Simulation summary

TlRu$_{2}$Mn$_{4}$Te$_{2}$ (P4/nmm, #129)
functional: r²SCAN
atomic volume: 21 Å³/atom